First-principles data

Q: What does r2SCAN+rVV10 give for a R-3c AlF<sub>3</sub>(10-14)/P2<sub>1</sub>3 RuSi(110) stack?
A: The work of separation is 0.54 J/m², the shortest distance across is 2.30 Å and the interface dipole is 1.09 eV.

Q: What does r2SCAN+rVV10 with HSE06 band edges give for Pca21 ZrO2(110) on Fm-3m PbSe(110)?
A: The valence offset (film less substrate) is -3.01 eV.

Q: What does dielectric-dependent PBE0 give for amorphous La0.8Sr0.2O1.4 on 4H-SiC (remark: a learned potential made the glass)?
A: The computed insulator gap is 4.932 eV.

Q: What does r2SCAN+rVV10 give for a Fm-3m ThP(100)/P6/mmm LaZn<sub>5</sub>(10-10) stack?
A: The work of separation is 1.86 J/m², the shortest distance across is 2.34 Å and the contact potential is -1.27 eV.

Task: estimate the r2SCAN+rVV10 result for a P-1 HfZrO<sub>4</sub>(001)/I4/mmm WSi<sub>2</sub>(001) stack (remark: an idealized interface; this method failed its lab check).
Answer: inverse interface capacitance with relaxed ions 0.2 m²/F and added equivalent oxide thickness with relaxed ions 0.1 Å

Task: estimate the r2SCAN+rVV10 result for monolayer GaS on a CoSi<sub>2</sub>(110) electrode.
Answer: unrelaxed work of separation 0.478 J/m², spacing 2.658 Å, work function of the contact 5.060 eV and change of vacuum level on adding the sheet -0.821 eV

Q: What does r2SCAN+rVV10 with HSE06 band edges give for Pm-3m BaMoO3(111) on R-3c TeO3(0001) (remark: this method failed a lab check: a barrier's change between two metals on one substrate)?
A: The electron barrier is -0.33 eV and the hole barrier is 3.48 eV.

Q: What does r2SCAN with HSE06 band edges give for the Pd<sub>3</sub>Be/amorphous Al<sub>2</sub>O<sub>3</sub> interface (remark: a learned potential made the glass; doubtful)?
A: The hole barrier is 3.566 eV.